Relaxed structures from a DFT study of these cases:
- a 2-atom Co cluster on α-cristobalite SiO2(101) with 4.9 Cl per nm²
- a single Co adatom on α-cristobalite SiO2(101) with 4.9 Cl per nm²
- a 3-atom Co cluster on α-cristobalite SiO2(101) with 4.9 Cl per nm²
- a 4-atom Co cluster on α-cristobalite SiO2(101) with 4.9 Cl per nm²
- a 5-atom Co cluster on α-cristobalite SiO2(101) with 4.9 Cl per nm²
- a 6-atom Co cluster on α-cristobalite SiO2(101) with 4.9 Cl per nm²

They can include metastable forms and reference structures, such as a clean host or a free molecule. Learned potentials proposed many of the starting structures, and made any amorphous part.

A slab (Cl8Co2H8O56Si32, net moment 4 μB), relaxed in r2SCAN+rVV10 with the first 40 atoms held:
106
Lattice="12.8567 0 0 -2.0524 12.6918 0 0 0 27.2" pbc="T T F"
H 7.08 2.814 2
H 3.353 5.987 2
H -0.375 9.16 2
H 8.755 12.333 2
H 1.73 0.184 2.474
H 10.859 3.357 2.474
H 7.132 6.53 2.474
H 3.405 9.703 2.474
O 5.86 1.102 3.332
O 2.133 4.275 3.332
O 11.262 7.448 3.332
O 7.535 10.621 3.332
Si 6.589 2.542 3.355
Si 2.862 5.715 3.355
Si -0.866 8.888 3.355
Si 8.264 12.061 3.355
Si 2.254 0.294 3.843
O 9.267 0.518 3.774
Si 11.383 3.467 3.843
O 5.539 3.691 3.774
Si 7.656 6.64 3.843
O 1.812 6.864 3.774
Si 3.929 9.813 3.843
O 10.941 10.037 3.774
O 0 2.816 3.898
O 9.129 5.989 3.898
O 5.402 9.162 3.898
O 1.675 12.335 3.898
Si 5.232 0.017 4.345
O 2.383 1.84 4.29
Si 1.505 3.19 4.345
O 11.512 5.013 4.29
Si 10.634 6.363 4.345
O 7.785 8.186 4.29
Si 6.907 9.536 4.345
O 4.058 11.359 4.29
O 7.806 2.578 4.414
O 4.078 5.75 4.414
O 0.351 8.923 4.414
O 9.48 12.096 4.414
Si 9.103 1.72 4.841
Si 5.375 4.891 4.842
Si 1.648 8.064 4.845
Si 10.78 11.239 4.844
O 10.407 2.675 4.866
O 6.679 5.848 4.866
O 2.953 9.019 4.866
O -0.775 12.195 4.864
O 5.268 0.646 5.837
O 1.534 3.817 5.834
O 10.664 6.995 5.834
O 6.937 10.162 5.837
O 8.902 1.112 6.319
O 5.176 4.281 6.32
O 1.442 7.464 6.326
O 10.597 10.639 6.33
Si 4.765 0.37 7.346
Si 1.037 3.567 7.349
Si 10.177 6.716 7.346
Si 6.413 9.889 7.337
O 0.297 2.134 7.399
O 9.432 5.285 7.372
O 5.684 8.451 7.355
O 1.989 11.617 7.356
O 11.041 0.609 7.791
Si 9.568 1.269 7.782
O 3.72 1.515 7.794
O 7.315 3.776 7.794
Si 5.84 4.434 7.785
O 0.001 4.723 7.776
O 3.579 6.937 7.79
Si 2.105 7.601 7.794
O 9.127 7.868 7.787
O -0.137 10.168 7.834
Si -1.612 10.818 7.802
O 5.379 11.044 7.778
O 9.716 2.823 8.195
O 5.988 5.992 8.19
O 2.267 9.158 8.205
O -1.461 12.369 8.206
Si 12.517 0.987 8.33
Si 8.799 4.14 8.312
Si 5.063 7.304 8.301
Si 1.364 10.482 8.322
O 6.006 0.428 8.381
O 2.297 3.621 8.357
O 11.417 6.777 8.367
O 7.646 9.931 8.38
O 8.615 0.501 8.826
Si 3.568 2.75 8.83
O 4.894 3.666 8.835
O 1.174 6.831 8.849
Si 8.959 9.105 8.8
O 10.236 10.076 8.823
Si 5.246 12.267 8.832
Si -0.158 5.926 8.855
Cl 8.735 4.766 10.234
Cl 5.013 7.934 10.224
Cl 1.53 11.247 10.225
Cl 12.428 1.576 10.258
Cl 3.28 2.095 10.714
Cl -0.428 5.175 10.7
Cl 8.685 8.429 10.723
Cl 5.033 11.585 10.717
Co 11.036 8.705 11.113
Co 0.253 9.432 11.122

A slab (Cl8Co2H8O56Si32, net moment 4 μB), relaxed in r2SCAN+rVV10 with the first 40 atoms held:
106
Lattice="12.8567 0 0 -2.0524 12.6918 0 0 0 27.2" pbc="T T F"
H 7.08 2.814 2
H 3.353 5.987 2
H -0.375 9.16 2
H 8.755 12.333 2
H 1.73 0.184 2.474
H 10.859 3.357 2.474
H 7.132 6.53 2.474
H 3.405 9.703 2.474
O 5.86 1.102 3.332
O 2.133 4.275 3.332
O 11.262 7.448 3.332
O 7.535 10.621 3.332
Si 6.589 2.542 3.355
Si 2.862 5.715 3.355
Si -0.866 8.888 3.355
Si 8.264 12.061 3.355
Si 2.254 0.294 3.843
O 9.267 0.518 3.774
Si 11.383 3.467 3.843
O 5.539 3.691 3.774
Si 7.656 6.64 3.843
O 1.812 6.864 3.774
Si 3.929 9.813 3.843
O 10.941 10.037 3.774
O 0 2.816 3.898
O 9.129 5.989 3.898
O 5.402 9.162 3.898
O 1.675 12.335 3.898
Si 5.232 0.017 4.345
O 2.383 1.84 4.29
Si 1.505 3.19 4.345
O 11.512 5.013 4.29
Si 10.634 6.363 4.345
O 7.785 8.186 4.29
Si 6.907 9.536 4.345
O 4.058 11.359 4.29
O 7.806 2.578 4.414
O 4.078 5.75 4.414
O 0.351 8.923 4.414
O 9.48 12.096 4.414
Si 9.103 1.719 4.843
Si 5.376 4.892 4.842
Si 1.649 8.065 4.845
Si 10.777 11.237 4.842
O 10.408 2.674 4.866
O 6.68 5.847 4.865
O 2.953 9.02 4.865
O -0.776 12.194 4.865
O 5.263 0.649 5.833
O 1.544 3.82 5.835
O 10.666 6.99 5.836
O 6.939 10.164 5.835
O 8.908 1.115 6.326
O 5.178 4.286 6.323
O 1.453 7.466 6.328
O 10.571 10.625 6.318
Si 4.77 0.379 7.345
Si 1.04 3.562 7.344
O 0.308 2.123 7.376
O 9.447 5.297 7.399
Si 10.175 6.737 7.352
O 5.722 8.472 7.401
Si 6.45 9.911 7.352
O 1.994 11.631 7.381
O 11.04 0.613 7.812
Si 9.564 1.275 7.794
O 3.718 1.527 7.781
O 7.322 3.788 7.793
Si 5.848 4.448 7.784
O -0.002 4.712 7.776
O 3.594 6.966 7.794
Si 2.117 7.621 7.794
O 9.134 7.889 7.786
O -0.134 10.122 7.769
Si -1.607 10.779 7.776
O 5.407 11.064 7.783
O 9.722 2.83 8.199
O 5.992 6.002 8.192
O 2.259 9.174 8.216
O -1.452 12.342 8.164
Si 12.538 0.961 8.291
Si 8.804 4.148 8.325
Si 5.078 7.322 8.325
Si 1.341 10.493 8.319
O 6.018 0.456 8.364
O 2.28 3.609 8.38
O 11.429 6.802 8.367
O 7.705 9.98 8.365
O 8.614 0.517 8.847
Si 3.577 2.758 8.818
O 4.895 3.681 8.834
Si -0.152 5.931 8.832
O 1.174 6.845 8.842
Si 8.981 9.111 8.837
O 10.304 10.031 8.839
Si 5.244 12.28 8.837
Cl 1.215 11.137 10.233
Cl 12.523 1.527 10.262
Cl 8.726 4.749 10.252
Cl 5.006 7.916 10.254
Cl 3.343 2.066 10.736
Cl -0.428 5.228 10.699
Cl 8.701 8.431 10.71
Cl 4.955 11.596 10.706
Co 1.539 0.803 11.565
Co -0.604 12.448 13.475

A slab (Cl8Co2H8O56Si32, net moment 4 μB), relaxed in r2SCAN+rVV10 with the first 40 atoms held:
106
Lattice="12.8567 0 0 -2.0524 12.6918 0 0 0 27.2" pbc="T T F"
H 7.08 2.814 2
H 3.353 5.987 2
H -0.375 9.16 2
H 8.755 12.333 2
H 1.73 0.184 2.474
H 10.859 3.357 2.474
H 7.132 6.53 2.474
H 3.405 9.703 2.474
O 5.86 1.102 3.332
O 2.133 4.275 3.332
O 11.262 7.448 3.332
O 7.535 10.621 3.332
Si 6.589 2.542 3.355
Si 2.862 5.715 3.355
Si -0.866 8.888 3.355
Si 8.264 12.061 3.355
Si 2.254 0.294 3.843
O 9.267 0.518 3.774
Si 11.383 3.467 3.843
O 5.539 3.691 3.774
Si 7.656 6.64 3.843
O 1.812 6.864 3.774
Si 3.929 9.813 3.843
O 10.941 10.037 3.774
O 0 2.816 3.898
O 9.129 5.989 3.898
O 5.402 9.162 3.898
O 1.675 12.335 3.898
Si 5.232 0.017 4.345
O 2.383 1.84 4.29
Si 1.505 3.19 4.345
O 11.512 5.013 4.29
Si 10.634 6.363 4.345
O 7.785 8.186 4.29
Si 6.907 9.536 4.345
O 4.058 11.359 4.29
O 7.806 2.578 4.414
O 4.078 5.75 4.414
O 0.351 8.923 4.414
O 9.48 12.096 4.414
Si 9.103 1.719 4.842
Si 5.376 4.892 4.843
Si 1.649 8.065 4.844
Si 10.778 11.238 4.843
O 10.408 2.672 4.866
O 6.68 5.847 4.865
O 2.952 9.021 4.865
O -0.776 12.194 4.865
O 5.261 0.649 5.834
O 1.541 3.818 5.833
O 10.673 6.987 5.838
O 6.939 10.164 5.835
O 8.896 1.113 6.32
O 5.182 4.286 6.325
O 1.452 7.464 6.326
O 10.581 10.636 6.325
Si 4.77 0.39 7.349
Si 1.039 3.578 7.344
O 0.314 2.138 7.414
O 9.441 5.305 7.399
Si 10.178 6.74 7.354
O 5.711 8.478 7.4
Si 6.446 9.914 7.351
O 1.985 11.646 7.392
O 11.039 0.61 7.778
Si 9.565 1.276 7.781
O 3.722 1.542 7.787
O 7.324 3.791 7.798
Si 5.853 4.453 7.787
O 0.001 4.736 7.758
O 3.591 6.965 7.798
Si 2.116 7.625 7.792
O 9.14 7.901 7.776
O -0.137 10.136 7.798
Si -1.61 10.796 7.789
O 5.406 11.072 7.778
O 9.728 2.832 8.179
O 5.995 6.009 8.188
O 2.266 9.182 8.197
O -1.457 12.356 8.188
Si 12.521 0.971 8.307
Si 8.81 4.149 8.324
Si 5.074 7.325 8.325
Si 1.347 10.497 8.324
O 6.019 0.462 8.369
O 2.294 3.648 8.36
O 11.42 6.802 8.385
O 7.697 9.981 8.367
O 8.62 0.524 8.843
Si 3.574 2.781 8.812
O 4.902 3.687 8.841
Si -0.15 5.936 8.837
O 1.165 6.868 8.845
Si 8.978 9.115 8.834
O 10.295 10.045 8.846
Si 5.249 12.288 8.834
Cl 1.274 11.117 10.247
Cl 12.384 1.551 10.28
Cl 8.749 4.734 10.255
Cl 5.005 7.917 10.254
Cl 3.259 2.145 10.735
Cl -0.379 5.187 10.693
Cl 8.701 8.422 10.702
Cl 4.972 11.6 10.704
Co 1.142 2.38 11.763
Co 0.763 2.801 13.863

A slab (Cl8Co2H8O56Si32, net moment 4 μB), relaxed in r2SCAN+rVV10 with the first 40 atoms held:
106
Lattice="12.8567 0 0 -2.0524 12.6918 0 0 0 27.2" pbc="T T F"
H 7.08 2.814 2
H 3.353 5.987 2
H -0.375 9.16 2
H 8.755 12.333 2
H 1.73 0.184 2.474
H 10.859 3.357 2.474
H 7.132 6.53 2.474
H 3.405 9.703 2.474
O 5.86 1.102 3.332
O 2.133 4.275 3.332
O 11.262 7.448 3.332
O 7.535 10.621 3.332
Si 6.589 2.542 3.355
Si 2.862 5.715 3.355
Si -0.866 8.888 3.355
Si 8.264 12.061 3.355
Si 2.254 0.294 3.843
O 9.267 0.518 3.774
Si 11.383 3.467 3.843
O 5.539 3.691 3.774
Si 7.656 6.64 3.843
O 1.812 6.864 3.774
Si 3.929 9.813 3.843
O 10.941 10.037 3.774
O 0 2.816 3.898
O 9.129 5.989 3.898
O 5.402 9.162 3.898
O 1.675 12.335 3.898
Si 5.232 0.017 4.345
O 2.383 1.84 4.29
Si 1.505 3.19 4.345
O 11.512 5.013 4.29
Si 10.634 6.363 4.345
O 7.785 8.186 4.29
Si 6.907 9.536 4.345
O 4.058 11.359 4.29
O 7.806 2.578 4.414
O 4.078 5.75 4.414
O 0.351 8.923 4.414
O 9.48 12.096 4.414
Si 9.103 1.719 4.84
Si 5.375 4.892 4.841
Si 10.78 11.241 4.839
O 10.405 2.675 4.867
O 6.681 5.846 4.866
Si 1.647 8.06 4.852
O 2.952 9.019 4.862
O -0.773 12.193 4.866
O 5.257 0.641 5.837
O 1.511 3.835 5.829
O 10.698 7.006 5.817
O 6.952 10.131 5.859
O 8.894 1.115 6.321
O 5.182 4.284 6.322
O 1.444 7.455 6.328
O 10.574 10.654 6.327
Si 0.989 3.615 7.346
O 9.399 5.322 7.343
Si 10.168 6.747 7.305
Si 4.751 0.398 7.351
O 0.271 2.159 7.37
O 5.62 8.481 7.381
Si 6.408 9.887 7.361
O 1.969 11.652 7.407
O 9.104 7.914 7.668
O 11.026 0.622 7.807
Si 9.556 1.28 7.785
O 3.715 1.56 7.77
Si 5.804 4.463 7.8
O -0.042 4.763 7.793
Si 2.043 7.604 7.825
O -0.163 10.162 7.824
Si -1.626 10.835 7.791
O 5.417 11.086 7.778
O 7.287 3.806 7.852
O 3.526 6.941 7.867
O 9.707 2.849 8.165
O 5.958 6.023 8.186
O 2.231 9.173 8.189
O -1.488 12.385 8.211
Si 12.509 1.02 8.32
Si 8.795 4.16 8.266
Si 5.016 7.326 8.334
Si 1.334 10.498 8.336
O 6.006 0.464 8.367
O 2.255 3.641 8.354
O 11.36 6.832 8.38
O 7.621 9.881 8.45
O 8.599 0.546 8.848
Si 3.529 2.775 8.825
O 4.849 3.706 8.844
Si 8.981 9.085 8.761
O 10.246 10.066 8.82
Si 5.235 12.299 8.835
O 1.073 6.889 8.872
Si -0.218 5.877 9.024
Cl 12.432 1.675 10.232
Cl 8.799 4.789 10.236
Cl 5.043 7.941 10.261
Cl 1.279 11.097 10.266
Co 10.675 6.324 10.388
Cl 8.965 8.184 10.627
Cl 3.246 2.086 10.694
Cl 4.966 11.605 10.705
Co -0.457 4.98 11.111
Cl -0.158 4.137 13.016

A slab (Cl8Co2H8O56Si32, net moment 4 μB), relaxed in r2SCAN+rVV10 with the first 40 atoms held:
106
Lattice="12.8567 0 0 -2.0524 12.6918 0 0 0 27.2" pbc="T T F"
H 7.08 2.814 2
H 3.353 5.987 2
H -0.375 9.16 2
H 8.755 12.333 2
H 1.73 0.184 2.474
H 10.859 3.357 2.474
H 7.132 6.53 2.474
H 3.405 9.703 2.474
O 5.86 1.102 3.332
O 2.133 4.275 3.332
O 11.262 7.448 3.332
O 7.535 10.621 3.332
Si 6.589 2.542 3.355
Si 2.862 5.715 3.355
Si -0.866 8.888 3.355
Si 8.264 12.061 3.355
Si 2.254 0.294 3.843
O 9.267 0.518 3.774
Si 11.383 3.467 3.843
O 5.539 3.691 3.774
Si 7.656 6.64 3.843
O 1.812 6.864 3.774
Si 3.929 9.813 3.843
O 10.941 10.037 3.774
O 0 2.816 3.898
O 9.129 5.989 3.898
O 5.402 9.162 3.898
O 1.675 12.335 3.898
Si 5.232 0.017 4.345
O 2.383 1.84 4.29
Si 1.505 3.19 4.345
O 11.512 5.013 4.29
Si 10.634 6.363 4.345
O 7.785 8.186 4.29
Si 6.907 9.536 4.345
O 4.058 11.359 4.29
O 7.806 2.578 4.414
O 4.078 5.75 4.414
O 0.351 8.923 4.414
O 9.48 12.096 4.414
Si 9.1 1.721 4.836
Si 1.649 8.065 4.841
Si 10.778 11.24 4.848
O 10.413 2.663 4.865
Si 5.381 4.89 4.851
O 6.675 5.855 4.861
O 2.952 9.02 4.867
O -0.774 12.195 4.867
O 5.255 0.635 5.839
O 1.52 3.825 5.836
O 10.701 7.005 5.822
O 6.933 10.152 5.843
O 8.865 1.094 6.301
O 5.222 4.283 6.336
O 1.443 7.458 6.322
O 10.58 10.681 6.35
Si 1.03 3.548 7.341
O 9.365 5.308 7.295
Si 10.122 6.719 7.301
Si 4.754 0.393 7.353
O 0.303 2.102 7.37
O 5.657 8.484 7.396
Si 6.416 9.907 7.354
O 1.961 11.65 7.409
O 9.113 7.919 7.685
O 11 0.593 7.755
Si 9.527 1.285 7.755
O 3.712 1.556 7.767
Si 5.882 4.446 7.814
O -0.057 4.663 7.801
O 3.561 6.954 7.826
Si 2.096 7.62 7.791
Si -1.651 10.804 7.835
O 5.398 11.086 7.773
O 7.348 3.798 7.897
O -0.17 10.168 7.851
O 9.751 2.841 8.114
O 5.981 6.016 8.199
O 2.221 9.173 8.205
Si 12.463 0.98 8.28
Si 5.054 7.321 8.336
Si 1.329 10.506 8.349
O -1.532 12.356 8.311
O 5.996 0.458 8.379
O 2.265 3.627 8.367
O 11.366 6.788 8.355
O 7.654 9.947 8.394
Si 8.848 4.243 8.463
O 8.596 0.546 8.837
Si 3.566 2.774 8.824
O 4.873 3.703 8.837
Si -0.203 5.939 8.784
O 1.12 6.843 8.822
Si 8.943 9.068 8.805
Si 5.234 12.296 8.837
O 10.247 10.017 8.858
Co 10.708 3.748 9.89
Cl 12.255 1.769 10.19
Cl 4.99 7.928 10.262
Cl 1.3 11.102 10.279
Cl 8.701 8.215 10.62
Cl 3.256 2.078 10.691
Co 8.897 4.826 10.666
Cl -0.429 5.223 10.709
Cl 4.983 11.601 10.708
Cl 8.223 5.06 12.647

A slab (Cl8Co2H8O56Si32, net moment 4 μB), relaxed in PBEsol with the first 40 atoms held:
106
Lattice="12.8567 0 0 -2.0524 12.6918 0 0 0 27.2" pbc="T T F"
H 7.08 2.814 2
H 3.353 5.987 2
H -0.375 9.16 2
H 8.755 12.333 2
H 1.73 0.184 2.474
H 10.859 3.357 2.474
H 7.132 6.53 2.474
H 3.405 9.703 2.474
O 5.86 1.102 3.332
O 2.133 4.275 3.332
O 11.262 7.448 3.332
O 7.535 10.621 3.332
Si 6.589 2.542 3.355
Si 2.862 5.715 3.355
Si -0.866 8.888 3.355
Si 8.264 12.061 3.355
Si 2.254 0.294 3.843
O 9.267 0.518 3.774
Si 11.383 3.467 3.843
O 5.539 3.691 3.774
Si 7.656 6.64 3.843
O 1.812 6.864 3.774
Si 3.929 9.813 3.843
O 10.941 10.037 3.774
O 0 2.816 3.898
O 9.129 5.989 3.898
O 5.402 9.162 3.898
O 1.675 12.335 3.898
Si 5.232 0.017 4.345
O 2.383 1.84 4.29
Si 1.505 3.19 4.345
O 11.512 5.013 4.29
Si 10.634 6.363 4.345
O 7.785 8.186 4.29
Si 6.907 9.536 4.345
O 4.058 11.359 4.29
O 7.806 2.578 4.414
O 4.078 5.75 4.414
O 0.351 8.923 4.414
O 9.48 12.096 4.414
Si 10.775 11.239 4.838
Si 9.106 1.718 4.861
O 10.413 2.676 4.882
Si 5.379 4.892 4.859
O 6.687 5.851 4.881
Si 1.654 8.065 4.862
O 2.962 9.022 4.878
O -0.774 12.193 4.885
O 1.562 3.827 5.84
O 10.684 6.989 5.846
O 6.966 10.165 5.845
O 5.236 0.58 5.862
O 10.51 10.64 6.325
O 8.918 1.137 6.364
O 5.202 4.312 6.362
O 1.489 7.47 6.36
Si 4.811 0.43 7.422
O 0.329 2.185 7.443
Si 1.085 3.611 7.37
Si 10.253 6.782 7.39
Si 6.581 9.996 7.407
O 9.485 5.37 7.516
O 0.001 10.217 7.46
O 5.899 8.549 7.603
O 3.8 1.657 7.748
Si -1.463 10.851 7.661
O 11.082 0.644 7.81
Si 9.61 1.325 7.826
O 7.359 3.827 7.839
Si 5.879 4.497 7.831
O 0.035 4.776 7.778
O 3.688 7.076 7.796
Si 2.183 7.693 7.82
O 9.241 7.979 7.82
O 5.535 11.151 7.833
O 2.044 11.732 7.757
O -1.394 12.399 8.116
O 9.781 2.888 8.219
O 6.061 6.054 8.235
O 6.148 0.614 8.331
Si 12.569 1.001 8.341
O 2.281 9.233 8.259
O 7.921 10.155 8.338
O 2.328 3.698 8.405
Si 8.835 4.187 8.403
O 11.529 6.902 8.386
Si 5.15 7.378 8.424
Si 1.268 10.506 8.549
Si 9.133 9.215 8.848
O 8.702 0.589 8.945
Si 3.618 2.82 8.857
O 4.927 3.771 8.919
Si -0.068 5.983 8.856
O 1.281 6.867 8.893
O 10.574 10.049 8.888
Si 5.305 12.379 8.872
Co -0.619 10.118 10.181
Cl 12.532 1.478 10.307
Cl 8.747 4.721 10.354
Cl 5.017 7.858 10.386
Cl 3.336 2.031 10.697
Cl -0.399 5.295 10.726
Cl 4.876 11.689 10.72
Cl 8.869 8.626 10.762
Co 1.107 10.928 10.804
Cl 1.583 11.335 12.774

A slab (Cl8Co2H8O56Si32, net moment 4 μB), relaxed in rev-vdW-DF2 with the first 40 atoms held:
106
Lattice="12.8567 0 0 -2.0524 12.6918 0 0 0 27.2" pbc="T T F"
H 7.08 2.814 2
H 3.353 5.987 2
H -0.375 9.16 2
H 8.755 12.333 2
H 1.73 0.184 2.474
H 10.859 3.357 2.474
H 7.132 6.53 2.474
H 3.405 9.703 2.474
O 5.86 1.102 3.332
O 2.133 4.275 3.332
O 11.262 7.448 3.332
O 7.535 10.621 3.332
Si 6.589 2.542 3.355
Si 2.862 5.715 3.355
Si -0.866 8.888 3.355
Si 8.264 12.061 3.355
Si 2.254 0.294 3.843
O 9.267 0.518 3.774
Si 11.383 3.467 3.843
O 5.539 3.691 3.774
Si 7.656 6.64 3.843
O 1.812 6.864 3.774
Si 3.929 9.813 3.843
O 10.941 10.037 3.774
O 0 2.816 3.898
O 9.129 5.989 3.898
O 5.402 9.162 3.898
O 1.675 12.335 3.898
Si 5.232 0.017 4.345
O 2.383 1.84 4.29
Si 1.505 3.19 4.345
O 11.512 5.013 4.29
Si 10.634 6.363 4.345
O 7.785 8.186 4.29
Si 6.907 9.536 4.345
O 4.058 11.359 4.29
O 7.806 2.578 4.414
O 4.078 5.75 4.414
O 0.351 8.923 4.414
O 9.48 12.096 4.414
Si 9.105 1.715 4.86
O 10.415 2.675 4.892
Si 5.377 4.887 4.861
O 6.687 5.848 4.892
Si 1.65 8.06 4.863
O 2.961 9.021 4.892
Si 10.781 11.234 4.861
O -0.767 12.196 4.891
O 5.261 0.654 5.848
O 1.536 3.82 5.846
O 10.664 6.994 5.85
O 6.938 10.167 5.85
O 8.893 1.097 6.345
O 5.165 4.267 6.344
O 10.587 10.614 6.347
O 1.434 7.457 6.354
Si 4.75 0.382 7.364
O 0.285 2.125 7.418
Si 1.02 3.572 7.366
O 9.424 5.282 7.407
Si 10.162 6.727 7.371
O 5.678 8.445 7.38
Si 6.404 9.896 7.36
O 1.979 11.613 7.376
O 11.046 0.563 7.815
Si 9.573 1.25 7.817
O 3.681 1.523 7.808
O 7.32 3.734 7.814
Si 5.845 4.417 7.816
O -0.037 4.732 7.772
O 3.584 6.901 7.818
Si 2.109 7.585 7.831
O 9.098 7.884 7.799
Si -1.612 10.788 7.827
O 5.348 11.052 7.788
O -0.14 10.098 7.861
O 9.748 2.812 8.227
O 6.019 5.982 8.22
O -1.422 12.352 8.214
Si 5.071 7.291 8.345
O 2.29 9.15 8.253
Si 1.36 10.469 8.345
O 5.991 0.458 8.412
Si 12.528 0.961 8.361
O 2.274 3.647 8.399
Si 8.803 4.123 8.356
O 11.399 6.807 8.418
O 7.632 9.96 8.425
O 8.612 0.492 8.878
Si 3.545 2.753 8.871
O 4.888 3.662 8.881
Si -0.179 5.919 8.888
O 1.167 6.822 8.898
Si 8.943 9.11 8.852
O 10.24 10.069 8.872
Si 5.224 12.266 8.869
Cl 12.435 1.526 10.308
Cl 8.717 4.731 10.294
Cl 5.007 7.909 10.281
Cl 1.398 11.202 10.275
Cl -0.459 5.136 10.731
Cl 3.257 2.086 10.763
Cl 8.68 8.41 10.764
Cl 4.971 11.572 10.757
Co 0.269 9.328 11.399
Co 11.297 8.582 11.556

A slab (Cl8Co2H8O56Si32, net moment 4 μB), relaxed in PBEsol with the first 40 atoms held:
106
Lattice="12.8567 0 0 -2.0524 12.6918 0 0 0 27.2" pbc="T T F"
H 7.08 2.814 2
H 3.353 5.987 2
H -0.375 9.16 2
H 8.755 12.333 2
H 1.73 0.184 2.474
H 10.859 3.357 2.474
H 7.132 6.53 2.474
H 3.405 9.703 2.474
O 5.86 1.102 3.332
O 2.133 4.275 3.332
O 11.262 7.448 3.332
O 7.535 10.621 3.332
Si 6.589 2.542 3.355
Si 2.862 5.715 3.355
Si -0.866 8.888 3.355
Si 8.264 12.061 3.355
Si 2.254 0.294 3.843
O 9.267 0.518 3.774
Si 11.383 3.467 3.843
O 5.539 3.691 3.774
Si 7.656 6.64 3.843
O 1.812 6.864 3.774
Si 3.929 9.813 3.843
O 10.941 10.037 3.774
O 0 2.816 3.898
O 9.129 5.989 3.898
O 5.402 9.162 3.898
O 1.675 12.335 3.898
Si 5.232 0.017 4.345
O 2.383 1.84 4.29
Si 1.505 3.19 4.345
O 11.512 5.013 4.29
Si 10.634 6.363 4.345
O 7.785 8.186 4.29
Si 6.907 9.536 4.345
O 4.058 11.359 4.29
O 7.806 2.578 4.414
O 4.078 5.75 4.414
O 0.351 8.923 4.414
O 9.48 12.096 4.414
Si 9.106 1.718 4.855
O 10.415 2.674 4.883
Si 5.38 4.892 4.854
O 6.686 5.849 4.882
Si 1.652 8.064 4.857
O 2.959 9.022 4.881
Si 10.781 11.236 4.855
O -0.77 12.196 4.882
O 5.26 0.641 5.847
O 10.667 6.985 5.847
O 6.938 10.159 5.847
O 1.538 3.799 5.854
O 8.899 1.122 6.346
O 5.182 4.293 6.346
O 10.579 10.633 6.344
O 1.456 7.47 6.352
Si 4.766 0.389 7.369
Si 1.042 3.573 7.378
O 9.447 5.302 7.439
Si 10.177 6.745 7.374
O 5.704 8.482 7.434
Si 6.446 9.918 7.372
O 1.974 11.645 7.424
O 0.297 2.139 7.468
O 11.03 0.593 7.831
Si 9.56 1.281 7.821
O 3.715 1.552 7.795
O 7.329 3.784 7.83
Si 5.858 4.463 7.814
O 0.004 4.744 7.786
O 3.591 6.955 7.841
Si 2.119 7.635 7.828
O 9.127 7.904 7.793
O -0.136 10.119 7.828
Si -1.609 10.792 7.817
O 5.401 11.083 7.79
O 9.74 2.836 8.239
O 6.013 6.019 8.232
O -1.447 12.356 8.219
O 2.28 9.19 8.251
O 6.012 0.476 8.4
Si 12.514 0.963 8.367
O 2.29 3.643 8.415
Si 8.81 4.154 8.379
O 11.428 6.831 8.401
Si 5.075 7.331 8.378
O 7.697 9.998 8.398
Si 1.341 10.503 8.382
O 8.61 0.533 8.892
Si 3.585 2.776 8.852
O 4.907 3.702 8.881
Si -0.153 5.948 8.868
O 1.171 6.875 8.894
Si 8.973 9.114 8.868
O 10.297 10.044 8.887
Si 5.239 12.287 8.869
Cl 8.735 4.737 10.313
Cl 5.012 7.912 10.314
Cl 1.241 11.127 10.301
Cl 12.412 1.481 10.366
Cl -0.432 5.229 10.732
Cl 8.69 8.424 10.74
Cl 4.955 11.594 10.74
Cl 3.346 2.093 10.787
Co 1.409 1.327 11.637
Co 1.352 0.518 13.455
